Simulation summary

VTa2NbC4 (space group R-3m), molybdenum at the niobium position, substitution level 1/4 | PBEsol | D(E) averaged from about 0.4 eV below to about 0.4 eV above E_F: 0.380 states/eV per atom